Calculations on gaseous IrCp(PF3)⁻ (doublet, anion of: (cyclopentadienyl)(trifluorophosphine)iridium) with ωB97X-D3(BJ) yield a Hirshfeld charge on Ir of -0.19 e, a Hirshfeld charge on the Cp ligand of -0.41 e, a Hirshfeld partial charge on PF₃ of -0.39 e, a Hirshfeld spin population ρ_spin(Ir) of 0.73, a Hirshfeld spin density on the cyclopentadienyl ligand of 0.16 and a Hirshfeld spin population on the trifluorophosphine ligand of 0.12.